Computed values

Within r²SCAN, Li2Br3 (R-3c, no. 167) (keeping the Li2I3 lattice) is found to have a density of states N(E) averaged over approximately EF ± 0.2 eV of 1.375 states/eV per atom.